r²SCAN gives an O atom (bonded to 2 Zr at 1.92 to 2.07 Å and 1 Ti at 2.07 Å; 3.3 Å from the defect's centre; 2.0 Å into the monoclinic ZrO2(010) from the electrode's outer plane) at Cl on O's site (2.3 Å into the monoclinic ZrO2(010) from the electrode's outer plane) in a stack of monoclinic ZrO2(010) between TiN(001) electrodes (remark: one small model of the interface; the stack has a lower, rebuilt form; includes a wider rearrangement of the stack; the stack's own moments are left out) a net atomic charge of O from Bader analysis of the ground state of -1.29 e and an electron gain on the core-hole atom in bands within about 1 eV of the Fermi level of -0.01.
RPBE on r2SCAN geometries predicts that a Cr_Ir center in IrSi (space group Pnma) (rich limits from the elemental reference phases or the onset of spontaneous vacancy formation, neglecting secondary compound phases) (remark: not checked against measurements) has a Cr impurity formation energy in the Ir-rich limit, referenced to bulk Cr of 0.96 eV and a Cr impurity formation energy in the Si-rich limit, referenced to bulk Cr of -0.37 eV.
HSE predicts that a V_Si center in zircon-type O₄SiZr (charge 0, spin 1, about C1 symmetry, nucleus: O with 2 Zr at 1.97 Å, 2.44 Å from the atom with the most spin) (remark: a lower, rearranged state exists; the state is in doubt) has an isotropic ¹⁷O hyperfine constant A_iso of -4.96 MHz, an axial component of the ¹⁷O hyperfine tensor, (A∥ − A_iso)/2 of -3.28 MHz, an e²qQ/h for ¹⁷O of -0.85 MHz, a η_EFG of 0.39, a site spin magnetisation (Voronoi-cell integration) of 0.038 electrons and a N_s↑ − N_s↓ in the atom's PAW sphere of 0.002 electrons.
PBE0-D3(BJ)//ωB97X-D3(BJ) gives the reactant adduct in the vapor-phase protolysis step W(NH₂)F₅ + NH₃ → W(NH₂)₂F₄ + HF (in the singlet electronic state) (remark: not checked against measurements) a ΔH(298 K) relative to separated reactants of -59.3 kJ/mol.
rev-vdW-DF2 predicts that the reaction ZrF4* + Al* → ZrF3* + AlF* on Al-terminated D023-ZrAl3(110) (remark: the saddle is only one stage's, and another may be higher; DFT didn't follow the whole path) has a Zr-F separation at the saddle point for the dissociating bond of 3.41 angstrom, a TS F···Al distance (bond formation) of 1.69 angstrom, a transition-state imaginary-mode wavenumber with immobile slab atoms, sign dropped of 49 cm⁻¹, a net atomic Bader charges summed over the adsorbate in the transition state of -1.59 e and a ZPE correction to the forward barrier of 0.00 eV.
r²SCAN gives the (Al_Si + P_Si) complex in zircon-type HfO₄Si (q = 0) (remark: such values missed their lab check, which had only other elements) a Hf 4f binding-energy shift from the defect-free crystal in the initial-state approximation (average of 2 atoms 2.8 Å from the defect center) of -0.08 eV, an initial-state Hf 4f BE shift vs. pristine bulk (one atom at 4.1 Å from the defect center, lower-valued of 2 distinct environments there) of -0.25 eV and a Hf 4f BE(defective) − BE(pristine), initial state only, single atom, higher-valued of 2 kinds of site at 4.1 Å from the defect centre of 0.21 eV.
LAK on r2SCAN geometries predicts that a Ga atom (bonded to 4 O at 1.80 to 1.91 Å) in a-InGaZnO (In:Ga:Zn = 1:1:2) (quenched sample no. 7, free of defects) (remark: such values missed their lab check; a learned potential made the glass; the sign means little, as η is near 1) has a ⁷¹Ga quadrupole coupling constant (C_Q) of -18.7 MHz.
RPBE gives Sn_4 cluster adsorbed on Rh(111) (lowest-energy isomer identified, without surface reaction) (remark: the same calculation in r2SCAN+rVV10 missed its lab check; the program warned about an electronic state) a per-atom dissociation energy of the supported cluster into isolated adatoms of 0.05 eV, a reaction energy for cluster(N) → cluster(N−1) + isolated adatom, all adsorbed of 0.05 eV, an average energy per atom needed to remove all atoms of the cluster from the surface to vacuum as free atoms of 4.12 eV and a dissociation energy into adsorbed 2-atom and 2-atom clusters of 0.03 eV.
r2SCAN ΔSCF on r2SCAN+rVV10 geometries predicts that an Al atom (in C4H10AlO; bonded to O and C, and to 2 O of the surface) of the adsorbed product of the step O-H* + AlMe2(OiPr) → O-AlMe(OiPr)* + CH4 on hydroxylated anatase TiO2(001), with 4.7 terminal OH per nm² (coverage 0.78 per nm²) (remark: its lab check passed, but had no case like this; the real surface's full reconstruction is left out; its calibration, in a metal, may not carry over; the product may have lower forms) has an E_B(Al 2p3/2) (adsorbate-free surface E_vac = 0, calibrated to one experimental line) of 78.75 eV.
ωB97X-D3(BJ) gives the gas-phase TS for protolytic formation of BH₃ from BH₂Br and H₂ with release of HBr (singlet reaction channel) a H-Br distance (forming bond) of 1.58 angstrom and a BO_Mayer(H–Br) of the forming bond of 0.58.
r2SCAN+rVV10//rev-vdW-DF2 gives the reaction Ru(chd)(CO)3* → Ru(chd)(CO)2* + CO* on Ru(10-15) precovered with 1.2 chd per nm² (1.69 nm² cell, chd: 1,3-cyclohexadiene) (remark: the same calculation in rev-vdW-DF2 missed its lab check on clean surfaces' barriers; an adsorbed state may be short-lived) an activation energy from the adsorbed reactant of 0.02 eV.
PBEsol on HSE06 geometries predicts that the (Al_Hf + N_O) complex in HfO₄Zr (space group Pc) (polar orthorhombic phase, Hf and Zr in alternate (001) planes, charge +3, spin 1/2, on the O site with 2 Hf and 1 Zr at a mean 2.11 Å, about C1 symmetry, nucleus: Zr with 7 O at 2.05 to 2.32 Å, 3.11 Å from the atom with the most spin) (remark: the isotropic part is numerically unsure by about 3 MHz; the isotropic part lacks core polarization) has an isotropic component of the ⁹¹Zr hyperfine tensor of -14.6 MHz.
r2SCAN ΔSCF on r2SCAN+rVV10 geometries gives a C atom (in C2H5Zn; bonded to 3 H and C) of the adsorbed product of the step ZnEt2 → ZnEt* + Et* on clean Ni(111) (adsorption density 1.20 nm⁻²) (remark: not checked against measurements; the product may have lower forms) an initial-state part of the C 1s shift (relative to C bonded to 3 H and C in gaseous ZnEt2, after adding the adsorbate-free surface's work function) of 0.62 eV.
HSE predicts that Sn on Ga's site next to a vacancy of N in wurtzite GaN (space group P63mc) (in its lowest form at each charge) (remark: not checked against measurements) has a (+1/0) charge transition level above the VBM at -1.5% hydrostatic volume change of 2.581 eV, a (+1/0) charge transition level above the VBM at +1.5% hydrostatic volume change of 2.605 eV, a (+1/0) charge transition level above the VBM at +2% biaxial strain in the (001) plane of 2.542 eV, a (+1/0) charge transition level above the VBM at -1% strain under uniaxial stress along [100], most favorable defect orientation of 2.509 eV and a (+1/0) charge transition level above the VBM at +1% strain under uniaxial stress along [100], most favorable defect orientation of 2.580 eV.
PBE0-D3(BJ)//ωB97X-D3(BJ) gives the gas-phase ligand exchange Ga(CH3)3 + Al(N(CH3)2)3 → Ga(N(CH3)2)(CH3)2 + Al(N(CH3)2)2(CH3) (remark: not checked against measurements) an enthalpy change of the reaction at 298 K of 11.9 kJ/mol.
r2SCAN with half a core hole gives an O atom (neighbours In at 2.04 Å (which has 5 O), In at 2.07 Å (4 O), In at 2.25 Å (4 O); 3.54 Å from the defect) at an O vacancy (charge 0; the missing O was bonded to 2 In and 1 Ga; nearest metals In at 1.8 Å, In at 2.3 Å, Ga at 2.6 Å, Ga at 3.0 Å and Ga at 3.3 Å) in amorphous In-Ga-Zn oxide (In:Ga:Zn = 3:2:1) (1 eV broadening, energy scale calibrated to ZnO's measured peak) (remark: such values missed their lab check; a learned potential made the glass; it may ionize in a larger cell) a rising-edge energy at 0.25 Mb in the O K-edge absorption spectrum of 530.38 eV, a centroid energy of the O K-edge absorption spectrum between 528 and 548 eV of 538.13 eV, a position of the 1st of 4 absorption peaks at the O K edge of 532.7 eV, an energy of the 2nd of 4 peaks in the O K-edge XANES of 536.5 eV, an O K-edge XAS peak energy E_peak (3rd of 4) of 543.8 eV and an oxygen K-edge absorption peak energy (4th of 4 peaks) of 546.4 eV.
r²SCAN gives a Ga atom (bonded to 4 O and 1 H; to 5 O without the defect; 1.75 Å from the defect) at an O vacancy holding one H (charge -1; as H on metal; the missing O was bonded to 1 In and 3 Ga; nearest metals Ga at 1.7 Å, Ga at 1.9 Å, Ga at 2.2 Å, In at 2.5 Å and Ga at 3.4 Å) in amorphous In-Ga oxide (In:Ga = 1:2) (remark: not checked against measurements; a learned potential made the glass; it may ionize in a larger cell; metals trap two of the electrons, and in HSE06 such forms are almost never as stable as charge +1; without the cell's charged background, about 0.2 eV higher per unit of positive charge; with the core hole its sign may differ) a Ga 1s BE shift (initial state only) vs. mean Ga BE of the defect-free film of 0.11 eV and a Ga 1s binding energy shift in the initial-state approximation, relative to the same atom without the defect of 0.42 eV.
HSE06 ΔSCF on r2SCAN+rVV10 geometries gives an O atom (in C6H15O3Ti; bonded to C and Ti, and to Ga of the surface) of the adsorbed product of the step O-Ti(OiPr)3* + H2O → O-Ti(OH)(OiPr)2* + iPrOH (earlier: Ti(OiPr)4 binds at O-H and loses OiPr as iPrOH) on amorphous InGaZnO4 with 6.9 OH per nm² (coverage 0.86 per nm²) (remark: its lab check passed, but had no case like this; one small patch, and a learned potential made the glass; the surface is metastable, as it has a lower form; the product may have lower forms) an E_B(O 1s) (adsorbate-free surface E_vac = 0, calibrated to one experimental line) of 536.57 eV and a XPS chemical shift of O 1s from the substrate component of 2.03 eV.
r2SCAN+rVV10 with HSE06 band edges predicts that a Pb_Ge center in cristobalite-like GeSe₂ (space group I4̄2d) (remark: spin-orbit coupling matters here, and is left out) has a (2-/0) level relative to the valence band maximum of 1.56 eV and a (2-/0) level's depth below the conduction band minimum of 0.81 eV.
r2SCAN+rVV10//rev-vdW-DF2 gives cleavage of Si₃H₈* into SiH₃SiHSiH₃* + H* on a CoSi₂(111) slab terminated by Si and pre-covered by 1.3 diisopropylacetamidinate per nm² (1.49 nm² cell, iPr-amd: N,N'-diisopropylacetamidinate) (remark: not checked against measurements; an adsorbed state may be short-lived) a surface reaction energy ΔE, each adsorbate in its own cell of -1.22 eV.
binary-encounter-Bethe (BEB) theory on G0W0 levels//ωB97X-D3(BJ) predicts that gaseous BCl(NH2)2 (name: diaminochloroborane) (remark: not checked against measurements) has an electron-impact TICS at 10 eV of 0.00152 Å², an electron-impact TICS at 12 eV of 0.388 Å², an electron-impact TICS at 15 eV of 1.61 Å², an electron-impact TICS at 20 eV of 3.90 Å², an electron-impact TICS at 30 eV of 7.30 Å² and an electron-impact TICS at 50 eV of 10.2 Å².
HISS gives a Ta_Al center in α-Al₂O₃ (μ_tot(q = -1) = 3 μB, μ_tot(q = -2) = 2 μB) (remark: this method missed its lab check) a (2-/1-) level relative to the valence band maximum of 8.65 eV and a (2-/1-) level's depth below the conduction band minimum of 0.80 eV.
LAK on r2SCAN geometries predicts that an O atom (bonded to 2 Ga and 1 Zn; 3.17 Å from the defect) at an O vacancy (charge 0; the missing O was bonded to 2 Ga and 1 Zn; nearest metals Ga at 1.3 Å, Zn at 1.8 Å, Ga at 2.4 Å, Ga at 2.9 Å and Zn at 3.5 Å) in a-GaZnO (Ga:Zn = 5:1) (remark: such values missed their lab check; a learned potential made the glass) has a ¹⁷O quadrupole coupling constant (C_Q) of 4.73 MHz.
r2SCAN+rVV10 gives 2H-MoSe₂:Re (P63/mmc, [Re] = 6.7×10²⁰ cm⁻³, 4.17% of Mo sites) (bulk layered crystal, ordered array of neutral dopants, lattice fixed at undoped r2SCAN+rVV10, site symmetry -6m2) (remark: not checked against measurements) a ⟨d_NN⟩ around Re of 2.511 angstrom, a Re off-center displacement of 0.00 angstrom and a mean radius R_1 of the replaced atom's first coordination shell in the dopant-free host of 2.530 angstrom.